Task: estimate the PBEsol ΔSCF on r²SCAN+rVV10 geometries result for an Al atom (in C2H6Al; bonded to 2 C, and to 2 F of the surface) of reacted AlMe3 (split into C2H6AlF (with F from the slab, on F) and CH3 (on Si)) on Si(100)-(2×1) with two F atoms per dimer, one at each end (adsorbed at a surface density of 0.85 × 10¹⁴ per cm²) (remark: not checked against measurements; other products may be lower).
Answer: binding-energy shift ΔE_B of the Al 2p3/2 level relative to Al with 3 C neighbors in gaseous Me3Al 0.21 eV

Task: estimate the HSE06 ΔSCF on r²SCAN+rVV10 geometries result for a surface Al atom (bonded to 3 O, and to Cl of the adsorbate; 0.6 Å above the adsorbate-free surface's top heavy atom) beside reacted HCl (split into Cl (on Al) and H (on O)) on bare α-Al2O3(0001) (coverage 0.73 per nm²) (remark: its lab check passed, but had no case like this; other products may be lower).
Answer: aluminum 2p3/2 core-electron binding energy shift (ΔCEBE) from the same level in the substrate 0.06 eV